reaction Ru(Me-amd)* → Ru* + Me-amd* on Ru(10-11), Me-amd: N,N'-dimethylacetamidinate
functional: rev-vdW-DF2
Ru-N bond length in the transition state (breaking bond): 3.05 Å
magnitude of the imaginary frequency at the transition state in the rigid-slab approximation: 44 1/cm
net Bader charge of the adsorbate at the transition state: -0.45 e
ZPE correction to the forward barrier: 0.00 eV